Crystal & Space group & Method & Volume [Å³ per atom] \\
\hline
Pb3Sb4O9 & R3 & HSE06 hybrid DFT & 19 \\
TiNbTe4 & P2/m & r2SCAN+rVV10 & 27 \\